{"formula": "wurtzite aluminum nitride", "sg": "P6₃mc", "case": "vacancy-magnesium pair (V_Al–Mg_Al), charge 0, spin 1, about Cs symmetry, nucleus: Al with 4 N at 1.85 to 1.90 Å, 4.65 Å from the atom with the most spin, mean of 2 alike", "xc": "PBEsol on HSE06 geometries", "remark": "the ground state is unsure; may be spin-contaminated; the isotropic part lacks core polarization", "²⁷Al isotropic hyperfine coupling constant [MHz]": 10.7, "²⁷Al anisotropic hyperfine constant b (A∥ = a + 2b) [MHz]": -0.46}
{"formula": "W(NtBu)2(NMe2)2 adsorbed on bare rutile SnO2(110)", "case": "associative (non-dissociative) adsorption at 0.58 nm⁻²", "xc": "r2SCAN+rVV10", "remark": "partly dissociated, with a bond stretched by over 18%; the gap nearly closes, so it's sensitive to the cell and method", "non-local van der Waals contribution to the adsorption energy [eV]": -1.19}
{"formula": "amorphous mixed oxide of indium, gallium and zinc in the atomic proportions 2:3:1", "case": "Zn atom (bonded to 4 O; 3.02 Å from the defect) at an O vacancy holding two H (charge 0; as two H on metals; the missing O was bonded to 2 In and 1 Ga; nearest metals Ga at 1.8 Å, In at 2.1 Å, In at 2.5 Å, Ga at 3.0 Å and Zn at 3.0 Å)", "xc": "LAK on r2SCAN geometries", "remark": "such values missed their lab check; a learned potential made the glass; the sign means little, as η is near 1", "C_Q(⁶⁷Zn) [MHz]": -17.8}
{"formula": "H-decorated P_Si near the (001) Si–Si₄O₅N₂ interface", "case": "3.5 Å from interface 1 on the Si side", "xc": "HISS", "remark": "one site in one model; not checked against measurements", "energy gain on capture of a free H atom (positive if bound) without change of the charge state +1 [eV]": 0.95}
{"formula": "nitrided SiO2 on the polar faces of 4H-SiC", "case": "Si atom (bonded to 2 O at 1.65 to 1.66 Å, 1 C at 2.07 Å and 1 Si at 2.46 Å; 1.4 Å from the defect's centre; 1.5 Å into the amorphous SiO2 from the interface at the C face (000-1) of 4H-SiC) at an O vacancy (charge 0; 2.3 Å into the amorphous SiO2 from the interface at the C face (000-1) of 4H-SiC) in a stack", "xc": "PBEsol ΔSCF on HSE06 geometries", "remark": "atoms' shifts narrowly missed their lab check; one small model of the interface; the frozen core made Si's shifts 12% too large in test molecules", "Si 2p binding energy shift with respect to the same atom without the defect [eV]": -0.45, "Si 2p core-level shift in the initial-state approximation, with respect to the same atom in the absence of the defect [eV]": -0.01, "Si 2p ΔBE, final-state part (with defect minus without, same atom) [eV]": -0.44}
{"formula": "lead zirconate", "sg": "Pbam", "case": "lead-site tin (Sn_Pb), Wyckoff site 4g, coordinated by 4 O atoms, average bond length 2.50 Å", "xc": "HSE06", "remark": "a charge may not be stable; a further charge may be stable", "lowest stable charge state q [e]": -4}
{"formula": "Mo-O bond breaking by H₂PO₄⁻(aq) in MoO₃ modeled as a MoO₂(OH)-OMoO₂OH cluster", "case": "3 additional explicit waters, etchant concentration 1 mol/L, via initial coordination of the entering group to the metal", "xc": "ωB97M-V/SMD//B3LYP-D4", "remark": "this method missed its lab check; includes the metal's uptake of water; the metal may hold too few waters; forms with a further bridge, which can be much lower, were left out", "free energy of the product complex with respect to the isolated reactants at 25 °C [kJ/mol]": -30.3}
{"formula": "aqueous-phase hydrolysis of the Ge-O linkage by water in the GeH(SiH₃)₂-OH cluster representing SiGe", "case": "associative mechanism, in pure water, 3 extra water molecules treated explicitly", "xc": "r2SCAN-D4/SMD//B3LYP-D4", "remark": "this method missed its lab check", "largest free energy barrier at 25 °C measured from the reactants or any preceding minimum [kJ/mol]": 93.3, "log10(k_Eyring/s⁻¹) per bond at 25 °C in pure water": -3.6}
{"formula": "ordered Ga₀.₈₇₅Al₀.₁₂₅As", "sg": "F4̄3m", "case": "aluminum-site iron (Fe_Al), ordered alloy", "xc": "DD-RSH-CAM", "d_min(Fe–As), q = 0 [angstrom]": 2.47, "displacement of Fe from the lattice site in charge state 0 [angstrom]": 0.02, "d_min(Fe–As), q = -1 [angstrom]": 2.49, "displacement of Fe from the lattice site in charge state -1 [angstrom]": 0.02}
{"formula": "bixbyite In2O3", "sg": "Ia-3", "case": "Te on O's site, net spin 1 μB at charge +1 and 0 μB at charge 0", "xc": "HISS", "remark": "one charge is never the lowest (negative U)", "offset ΔQ of the potential energy curve minima for charge states +1 and 0 [amu^½ Å]": 6.36, "max. atomic displacement, +1/0 [angstrom]": 0.41}
{"formula": "wet chemical oxidation of the Si-Si bond in silicon (cluster model SiH(SiH₃)F-SiH₃) by aqueous ClO⁻", "case": "3 extra explicit H2O, [etchant] = 1 M, multistep oxidation pathway", "xc": "LC-ωPBE-D3(BJ)/SMD//B3LYP-D4", "remark": "this method missed its lab check; only the oxidant's O transfer was searched, and its Cl transfer may be much faster", "largest free energy barrier at 25 °C measured from the reactants or any preceding minimum [kJ/mol]": 59.6, "log10 of the pseudo-first-order Eyring rate constant per bond in s⁻¹ at 25 °C and 1 mol/L etchant": 2.4}
{"formula": "bare Ta(110) substrate", "case": "ordered monolayer of C6H6O (R-OH → RO* + ½ H2, R = phenyl), areal density 3.72 nm⁻², 2-molecule supercell", "xc": "BEEF-vdW on rev-vdW-DF2 geometries", "remark": "not checked against measurements", "work function of the bare surface [eV]": 5.02}
{"formula": "gaseous PH(NEtMe)2", "case": "name: bis(ethylmethylamino)phosphine", "xc": "B2GP-PLYP-D3(BJ)//ωB97X-D3(BJ)", "remark": "not checked against measurements", "ionisation energy (vertical) [eV]": 7.80, "IE_ad [eV]": 7.10}
{"formula": "Si2Cl6 adsorbed on chlorinated rutile TiO2(110), with 2.6 terminal Cl and 2.6 bridging Cl per nm²", "case": "coverage 0.87 per nm², intact", "xc": "r2SCAN+rVV10", "remark": "not checked against measurements; depends on the slab's thickness", "binding energy to the surface (negative if bound) [eV]": -0.67}
{"formula": "the gas-phase dissociative ionization e⁻ + Pd(OH)(hfac) → Pd(OH) + hfac⁺ (rearranged) + 2 e⁻", "case": "hfac: hexafluoroacetylacetonato", "xc": "r2SCAN-D4//ωB97X-D3(BJ)", "remark": "not checked against measurements", "thermodynamic energy threshold E_thr at 0 K [eV]": 13.45}
{"formula": "hexagonal GaN (P63mc) with Hf substituting for 6.25% of the Ga atoms (2.7×10²¹ cm⁻³)", "case": "periodically doped with neutral impurities, r2SCAN cell parameters from before doping, excluding SOC", "xc": "TASK on r2SCAN geometries", "remark": "not checked against measurements", "centroid of the second-lowest Hf d resonance in the conduction band, measured from the valence band maximum [eV]": 5.60, "bottom of the second Hf d level from the bottom in the conduction band, referenced to the valence band maximum [eV]": 4.88, "upper edge of the second-lowest Hf d resonance in the conduction band relative to the VBM [eV]": 6.90, "electron filling of the second-lowest Hf d-derived level in the conduction band [%]": 0.0, "on-site Hf contribution to the second-lowest Hf d state in the conduction band [%]": 46}
{"formula": "Co substituting for Al at the coincidence interface of Al3Sc(111) with N-terminated WC-type TaN(0001)", "case": "one solute atom per 0.87 nm², matched at 1:4 surface cells, rotated by 0°, TaN strained by -1.6% and -1.6%", "xc": "r2SCAN", "remark": "not checked against measurements; an idealized interface, with no sites tried inside the TaN", "minimum segregation energy over all sites, relative to a substitutional site in bulk Al₃Sc (negative if bound) [eV]": -0.07}
{"formula": "bare Nb(110) substrate", "case": "ordered monolayer of the carboxylic acid C5H10O2 (R-COOH → RCOO* + ½ H2, R = butyl), areal density 5.21 nm⁻², 2-molecule supercell", "xc": "rev-vdW-DF2", "remark": "a carboxylate has bent over, and binds through its carbon too", "total number of gauche linkages in the tails [per cell]": 0, "average number of bonds between adsorbate and surface, Nb [per molecule]": 8.5, "mean d(O_mol–Nb_surf) [angstrom]": 2.26, "mean d(C_mol–Nb_surf) [angstrom]": 2.50}
{"formula": "clean Si₀.₂₅Ge₀.₇₅(001)-2×1", "case": "band of the Si-Si stretch of SiH3 bonded to Si (mixed with the motion of the slab's own bonds; one mode per cell) at the reacting site after the step Si2H6(g) → Si2H5* + H* (at the two atoms of one dimer (bare Si and bare Si)), 2.5 nm² surface cell", "xc": "r2SCAN+rVV10", "remark": "the product may have lower forms", "band position (harmonic approximation) [1/cm]": 406, "harmonic freq. (deuterated, H → D) [1/cm]": 383}
{"formula": "splitting of surface-bound TaCl₅ into adsorbed TaCl₄ and one chlorine adatom on the aluminum-terminated (110) face of Al₃Ta precovered with 4.3 iodine atoms per square nanometer", "case": "supercell area of 1.4 nm²", "xc": "rev-vdW-DF2", "length of the breaking Ta-Cl bond in the transition state [angstrom]": 3.96, "imaginary frequency of the transition state (magnitude, rigid slab) [1/cm]": 13, "q_Bader(ads) at the TS [e]": -0.53, "zero-point energy contribution to the forward activation barrier [eV]": -0.01}
{"formula": "S-adsorbed Mo(211) (θ = 6.2 S/nm², initially adsorbate-free surface)", "case": "0.97 nm² supercell", "xc": "rev-vdW-DF2//r2SCAN+rVV10", "remark": "r2SCAN+rVV10 missed its lab check on level shifts; r2SCAN+rVV10's magnetism here may be an artefact", "Φ [eV]": 4.86, "Δφ vs. the unmodified surface [eV]": 0.51}
{"formula": "monoclinic hafnium oxide", "case": "niobium-fluorine pair (Nb_Hf–F_O), charge -1, spin 1/2, on the O site with 3 Hf at a mean 2.08 Å, about C1 symmetry, nucleus: Hf with 7 O at 2.08 to 2.25 Å, 3.21 Å from the atom with the most spin", "xc": "PBEsol on HSE06 geometries", "remark": "this charge is never the stable one", "spin-up minus spin-down electron count in the atom's Voronoi cell [electrons]": -0.015}
{"formula": "dissociation of adsorbed N₂O into adsorbed NO and N on CH₂CHCHCH₂-precovered Ru(0001) (2.0 CH₂CHCHCH₂ per nm²)", "case": "supercell area of 1.02 nm²", "xc": "RPBE//rev-vdW-DF2", "transition-state energy relative to the adsorbed reactant [eV]": 0.11, "reverse barrier referenced to the products adsorbed separately [eV]": 2.12, "apparent activation barrier, referenced to the gas-phase reactant [eV]": -0.25}
{"formula": "Ti(CH₃)Cl₃* + AlH₂* → Ti(CH₃)Cl₂* + AlH₂Cl* on Al₃Ti(110) (Al termination)", "xc": "r2SCAN+rVV10//rev-vdW-DF2", "remark": "the same calculation in rev-vdW-DF2 missed its lab check; may include the slab's own magnetism", "activation energy relative to the separately adsorbed reactants [eV]": 0.29}